Computed values

| formula | symmetry | system | functional | atomic volume [Å^3/atom] |
|---|---|---|---|---|
| monoclinic TaLaSrBaO$_6$ | Cm | under uniaxial strain of +3% in the [001] direction | PBEsol | 16 |
| orthorhombic intermetallic Fe$_2$NiSn$_3$ | Cmmm | - | LDA | 16 |
| tetragonal CdSiP$_2$ | I$\bar{4}$2d | under uniaxial strain of -0.8% in the [110] direction | PET-OMat-S (machine-learned potential) | 22 |
| orthorhombic cesium aluminum telluride CsAlTe$_2$ | Ama2 | - | r2SCAN | 46 |
| orthorhombic ordered Mg$_{0.5}$Zn$_{0.5}$SnTe$_2$ | Pmm2 | - | PET-OMAD-S (machine-learned potential) | 34 |
| monoclinic lithium zinc tin sulfide Li$_2$ZnSnS$_4$ | Pc | - | r2SCAN+rVV10 | 21 |
| rhombohedral VRb$_3$SeTe$_3$ | R3m | - | r2SCAN | 41 |
| tetragonal intermetallic Zr$_4$Pd$_5$In | P4/mmm | - | r2SCAN+D3(BJ) | 18 |